When LuCoH6 (R-3m) is calculated with DFT (LDA), the hole effective mass m_h* harmonically averaged over directions is 0.247 m_e, the VRH shear modulus G is 63.48 GPa, the Young's modulus E in the Hill approximation is 157.4 GPa, the elastic stiffness c11 is 213.2 GPa and the elastic stiffness c12 is 56.88 GPa.
We ran AM05+U on Sc2ZnO4 (R3m) and found that its hole effective mass m_h* harmonically averaged over directions is 0.960 m_e.
When Hf2Zr2S3Se5 (P3m1) is calculated with r²SCAN+D3(BJ), the hole effective mass m_h* harmonically averaged over directions is 0.289 m_e.
When PbCd2SeTe2 (Cm) is calculated with DFT-PBEsol, the hole effective mass m_h* harmonically averaged over directions is 0.615 m_e.
When SrAg2S2 (I41/amd) is calculated with DFT-PBEsol, the hole effective mass m_h* harmonically averaged over directions is 0.405 m_e, the VRH shear modulus G is 17.35 GPa, the Young's modulus E in the Hill approximation is 46.04 GPa, the elastic stiffness c11 is 70.37 GPa and the elastic stiffness c12 is 14.77 GPa.
When Sn2CdO2Cl2 (C2/m) is calculated with r²SCAN+rVV10, the hole effective mass m_h* harmonically averaged over directions is 1.167 m_e.
When ScGa4AlAs6 (P3m1) is calculated with r²SCAN+rVV10+SOC, the hole effective mass m_h* harmonically averaged over directions is 0.222 m_e.
We ran DFT-PBEsol on LiCdP (R-3m) (remark: doubtful: two programs disagree under PBEsol) and found that its hole effective mass m_h* harmonically averaged over directions is 0.298 m_e.
We ran DFT-r2SCAN on Rb3TaTeSePo2 (Cm) and found that its hole effective mass m_h* harmonically averaged over directions is 0.782 m_e, its highest Γ-point phonon frequency of the simulation cell is 281.6 cm-1 and its energy relative to the composition-weighted average of Rb3TaSe2Po2 and Rb3TaTe2Po2 in their Fmm2 forms is -2.462 meV/atom.
When PbZn2Te3 (Imm2) is calculated with DFT (LDA), the hole effective mass m_h* harmonically averaged over directions is 0.336 m_e.
When Li2BaSe2 (I4/mmm) is calculated with rSCAN, the hole effective mass m_h* harmonically averaged over directions is 0.644 m_e.
When MgLa2HfO6 (R3) is calculated with DFT-r2SCAN (remark: doubtful), the hole effective mass m_h* harmonically averaged over directions is 1.102 m_e.